Formula, Space group, Functional, E_f [eV per atom], measured
Ca6HfS8, Fm-3m, HSE06, -2.23, -
CdBe3S4, R3m, r2SCAN, -1.00, -
RbGdS4, P4/nbm, r2SCAN+rVV10, -1.44, -
GaAl3O6, R-3, r2SCAN, -2.99, -
Mg2SnSiN4, I-42m, r2SCAN, -0.86, -
ottemannite Sn2S3, Pnma, r2SCAN+rVV10, -0.53, "formation enthalpy -263.6 kJ/mol, or -0.5464 eV/atom (orthorhombic, 298 K)"
CuGe2As3, Cc, vdW-DF-cx, -0.01, -
CsAg(SeO4)2, C2/m, r2SCAN, -0.78, -
SrRh2As2, I4/mmm, r2SCAN, -0.89, -
Sc2SnO, Pnma, r2SCAN, -1.94, -
LiScSi2, Pnma, r2SCAN, -0.48, -
lithium cobalt arsenate, Pnma, r2SCAN+U, -1.71, -
spinel ZnSc2S4, -, r2SCAN+rVV10, -1.86, -
Al2Se2S, Cc, r2SCAN, -1.08, -
LiCaUF8, I-4, r2SCAN+U, -3.76, -
MgGa3, Pm-3m, r2SCAN, -0.04, -